r2SCAN+U predicts that FeLa2LiO6 (R-3) has an enthalpy of formation of -2.8 eV/atom.
r2SCAN+rVV10 predicts that Al3GaAs4 (I-42m) has an enthalpy of formation of -0.6 eV/atom.